| formula | symmetry | theory | remark | energy of mixing ΔE_mix (reference states: Mg2CdS2Se and Zn2CdS2Se, both in space group Cmc21) [meV/atom] |
|---|---|---|---|---|
| Mg3ZnCd2S4Se2 | P1 | SCAN0 | doubtful: it includes the strain energy of another functional's geometry | 2.973 |
| Cd2MgS4Se2Zn3 | No. 1 | SCAN0 | doubtful: it includes the strain energy of another functional's geometry | 3.042 |